Computed values

[r²SCAN+rVV10] Co2Cu5 (C2/m), (100)-oriented surface, 8.2 Å thin film: γ_surf = 2.28 J m-2